Within r2SCAN+U, GaV2O5 [C2/c] is found to have a single-axis rms displacement u_rms (Ga, 298 K) of 0.065 Å, a single-axis rms displacement u_rms (V, 298 K) of 0.075 Å and a single-axis rms displacement u_rms (O, 298 K) of 0.091 Å.
orthorhombic GdScO3 was studied in r²SCAN, where its single-axis rms displacement u_rms (Gd, 298 K) equals 0.071 Å, its single-axis rms displacement u_rms (Sc, 298 K) equals 0.062 Å and its single-axis rms displacement u_rms (O, 298 K) equals 0.081 Å.
SrHfTeO6 [P-31c] was studied in r²SCAN, where its single-axis rms displacement u_rms (Sr, 298 K) equals 0.091 Å, its single-axis rms displacement u_rms (Hf, 298 K) equals 0.079 Å, its single-axis rms displacement u_rms (Te, 298 K) equals 0.068 Å and its single-axis rms displacement u_rms (O, 298 K) equals 0.092 Å.
Pb2O3 [R-3] was studied in r2SCAN+rVV10, where its single-axis rms displacement u_rms (Pb, 298 K) equals 0.097 Å and its single-axis rms displacement u_rms (O, 298 K) equals 0.118 Å.